Computed values

- amorphous HfO<sub>2</sub> surface with an OH density of 6.7 nm⁻², tetrakis(ethylmethylamido)hafnium adsorbed on a full inhibitor layer of acetic acid (bound by AcOH + OH* → C2H3O2* + H2O; 6.7 per nm²), 1.19 nm² cell: rev-vdW-DF2//r2SCAN+rVV10 (remark: not checked against measurements; one patch of a glass that a learned potential made) ΔE<sub>ads</sub> for the molecularly adsorbed state (negative = stable) -0.86 eV
- TiN(100) (clean surface), dicarbonyl(cyclopentadienyl)(ethyl)ruthenium adsorbed on a full inhibitor layer of acetic acid (bound by AcOH → C2H3O2* + ½ H2; 5.6 per nm²), 1.78 nm² cell: rev-vdW-DF2//r2SCAN+rVV10 (remark: not checked against measurements) ΔE<sub>ads</sub> for the molecularly adsorbed state (negative = stable) -0.36 eV
- (101) surface of α-cristobalite SiO<sub>2</sub> at a coverage of 4.9 OCH<sub>3</sub> nm⁻², MoOCl4 adsorbed, 1.63 nm² cell: rev-vdW-DF2//r2SCAN+rVV10 (remark: not checked against measurements) ΔE<sub>ads</sub> for the molecularly adsorbed state (negative = stable) -0.50 eV